DFT results

LDA gives the (110) face of titanium tin sulfide (TiSnS₄) in Imma, #74 (film thickness 7.5 Å) a calculated band gap of 0.54 eV.